Simulation summary

ZnO (space group P63mc) doped with 1.2×10²¹ cm⁻³ Ce (2.78% of the Zn sublattice), periodic array of neutral dopants, undoped r2SCAN lattice, site symmetry m, no SOC | TASK on r2SCAN geometries (remark: not checked against measurements; another form is close in energy, and other methods may prefer it) | shift of the valence band edge on doping (aligned at the host's cores) -0.003 eV | spectral weight kept by the valence band edge 89 % | share of the valence band edge on Ce 0.1 % | spin splitting of the valence band edge (minority minus majority) 0.000 eV | shift of the conduction band edge on doping (aligned at the host's cores) -0.003 eV | spectral weight kept by the conduction band edge 93 %
Mo-doped cubic SrTiO3 (Pm-3m) with 3.7% of the Ti sites substituted (6.2×10²⁰ cm⁻³), periodic array of neutral dopants, at the undoped r2SCAN lattice, site symmetry 4/mmm, no spin-orbit coupling | r²SCAN (remark: not checked against measurements; another form is close in energy, and other methods may prefer it; its carriers are neither clearly free nor bound) | shift of the valence band edge on doping (aligned at the host's cores) -0.032 eV | spectral weight kept by the valence band edge 99 % | share of the valence band edge on Mo 0.0 % | spin splitting of the valence band edge (minority minus majority) 0.001 eV